| compound | space group | case | theory | remark | result |
|---|---|---|---|---|---|
| calcite-type cobalt carbonate | - | neutral cobalt vacancy (V_Co), 40-site supercell | DFT (PBE) | doubtful: the moment doesn't fit the electron count, so bands are partly filled on this k-mesh | computed largest energy gap near the Fermi level 0.241 eV; computed electronic gap between occupied and empty levels 0.000 eV |
| TiGeSb | P4/nmm | (100) surface, 3.7 Å film | SevenNet-0 (machine-learned potential) | - | γ_surf 0.84 J/m2 |
| ordered GaTe0.5Se0.5 | - | nanosheet | rev-vdW-DF2 | doubtful | ionization potential (IP) 5.31 eV |
| ZrHfBa2O6 | Fm-3m, cubic | vanadium substitutional on zirconium, dopant: V, 25% | DFT (PBE) | doubtful | maximum site-projected spin moment 0.933 μB |
| InSc2Y2N5 | C2/m, monoclinic | (100) surface plane, slab thickness = 4.7 Å | DFT-LDA | - | mean NN distance 2.062 Å; slab thickness between the outermost nuclei 3.539 Å; min. internuclear distance 1.990 Å |
| H5P3O10 | P-1 | - | DFT (r2SCAN) | doubtful: it includes the strain energy of another functional's geometry | formation energy per atom -1.75 eV atom⁻¹ |
| ordered Hf0.5Zr0.5O2 | P-4m2, tetragonal | nitrogen substitutional on oxygen (N_O) (10-fold site), dopant: N, 12.5% | DFT-LDA | - | lattice parameter c 5.095 Å; ⟨d⟩ from the doped site to its 10 NNs 2.501 Å; change in cell volume per atom 2.945 % |
| ZnAg2SiO4 | Pc, monoclinic | gallium substitutional on silicon (Ga_Si), 1 out of 4 | optB88-vdW | doubtful: it includes the strain energy of another functional's geometry | ΔE_sub 5.00 eV |
| LuYB4C4 | P4/m, tetragonal | - | DFT (r2SCAN) | - | DOS near EF (about ±0.4 eV) 0.159 states/eV per atom |
| ordered Ga0.5In0.5Sb | P3m1, trigonal | neutral indium on the gallium site (In_Ga), 36-site supercell | DFT-LDA | - | mean radial displacement of the defect's first coordination shell (positive outward) 0.126 Å; max. displacement of host atoms 0.127 Å |
| trigonal yttrium oxysulfide | - | (11-20) surface plane, slab thickness = 5.7 Å | DFT (PBE) | - | mean NN distance 2.315 Å; slab thickness between the outermost nuclei 4.048 Å; min. internuclear distance 2.151 Å |
| Ge2SSe | Pmc21 | sheet, 2 layers | DFT (r2SCAN) | doubtful: it includes the strain energy of another functional's geometry | cleavage energy Ecl 0.22 J/m2 |
| ordered Mg0.5Cd0.5S | P3m1, trigonal | neutral sulfur self-interstitial (S_i), 36-atom supercell, elemental reference states | DFT (r2SCAN) | doubtful | ΔEf 1.38 eV |
| ordered Si1.5Ge0.5C | C2221, orthorhombic | - | PET-OMAD-S (machine-learned potential) | - | lowest optical-branch frequency at the BZ center (negative for an imaginary mode) 149.9 1/cm |
| Mn2P (dimanganese phosphide) | P-62m, hexagonal | (10-10) surface plane, slab thickness = 15.6 Å | DFT (PBEsol) | - | vacuum work function 4.42 eV |
| AlFe2W | Fm-3m, cubic | (110) surface plane, slab thickness = 6.2 Å | DFT (r2SCAN) | not the ground state; doubtful: it includes the strain energy of another functional's geometry | γ_surf 2.70 J/m2 |
| Zn2SeTe | R3m | neutral Te vacancy, under +0.5% of biaxial strain in the (0001) plane ({111} on the underlying cubic axes), 28-atom cell, from the pure elements | PET-MAD-S 1.6 (machine-learned potential) | - | ΔEf 3.00 eV |
| ordered CdS0.5Se0.5 | R-3m, rhombohedral | arsenic substitutional on sulfur (As_S), 1 out of 7 | PET-OMAD-S+D3(BJ) (machine-learned potential) | - | ΔE_sub 2.00 eV |
| Fe2SrP4O14 | P-1, triclinic | - | DFT (PBE) | not the ground state | maximum site-projected spin moment 3.835 μB |
| B20 nickel monosilicide | P213, cubic | (001) surface plane, slab thickness = 8.9 Å | DFT-LDA | doubtful: it includes the strain energy of another functional's geometry | γ_surf 1.18 J/m2 |
| Al2W3Ti3C4 | P-3m1, trigonal | - | DFT (PBE) | - | formation energy per atom -0.51 eV atom⁻¹ |
| Pt (platinum) | - | (001)-oriented slab, roughly 10 Å in thickness, outermost Pt sites occupied by Ni | DFT (PBE) | - | mean NN distance 2.595 Å; out-of-plane distance between the outermost atoms 7.259 Å; substituent–host NN distance in the slab 2.543 Å |
| GeSi2 | P3m1 | (11-20) surface, 5.8 Å film, hydrogen-capped | DFT (PBEsol) | - | computed lowest direct band-gap energy E_dir 1.410 eV |
| Hf2ZrSnO8 | Immm | - | MACE-MPA-0 (machine-learned potential) | - | G_VRH 92.09 GPa; E_VRH 238.9 GPa; maximum phonon frequency at Γ (simulation cell) 735.8 1/cm; alloy formation enthalpy from the Cmmm parent compounds HfSnO4 and HfZrO4 15.95 meV/atom; Poisson's ratio νH in the Hill approximation 0.297; longitudinal sound velocity vl (polycrystalline) 6.541 km/s |